DFT results

Crystal & Case & Theory & Remark & Result \\
\hline
CuAl2O4 spinel & neutral copper vacancy, 28 atoms/cell & r²SCAN & doubtful: the run may have ended in a false, metastable or unconverged electronic or spin state & density of states within about 0.4 eV of the Fermi level 0.420 states/eV per atom; spin polarisation near the Fermi level -56.73 %; net spin moment of the cell 4.212 μB; largest spin moment on one atom 0.828 μB \\
CsCl-type ScZn & neutral zinc on the scandium site, 32 atoms/cell & GGA-PBEsol & - & density of states within about 0.4 eV of the Fermi level 0.823 states/eV per atom \\